Simulation summary

* TiSnO3 (P21/m), Nd on Sn's site, in the growth that favours it most: r2SCAN+rVV10 with HSE06 band edges (remark: further charges may be stable) defect formation energy with EF halfway between the VBM and CBM 0.99 eV
* Cu3SbSe3 (Pnma), interstitial Sb, in the growth that favours it most: r2SCAN with HSE06 band edges (remark: further charges may be stable) defect formation energy with EF halfway between the VBM and CBM 2.11 eV
* TaS2 (#194), layer: kind 1 of 2: r2SCAN+rVV10 bulk layer spacing d 5.99 Å, shortest interlayer contact 3.50 Å
* Ge4TeSe3 (#160), F_{Se}, under the most favorable growth conditions for the defect: r2SCAN+rVV10 with HSE06 band edges formation energy at the VBM for charge state -1 2.54 eV